DFT results

At the r2SCAN meta-GGA level, Pt2AuSe6 (C2/m) shows an enthalpy of formation of -0.3 eV per atom.
According to r2SCAN meta-GGA, LiNiCuZnSb2 (I212121) has an enthalpy of formation of -0.3 eV per atom.
According to r²SCAN+rVV10, ScZr3Si4Te4 (P4mm) has an enthalpy of formation of -0.9 eV per atom.
At the r2SCAN meta-GGA level, CaMg4ZnN4 (P63/mmc) shows an enthalpy of formation of -0.8 eV per atom.
At the r2SCAN meta-GGA level, Si2As2H7 (P-1) shows an enthalpy of formation of 0.0 eV per atom.
According to r2SCAN meta-GGA, TaFeRuAl (F-43m) has an enthalpy of formation of -0.5 eV per atom.
At the r²SCAN+rVV10 level, SrNb2Se4 (Cmm2) shows an enthalpy of formation of -1.4 eV per atom.
At the HSEsol level, Rb6BaCa4Zr3O14 (C2) shows an enthalpy of formation of -2.7 eV per atom.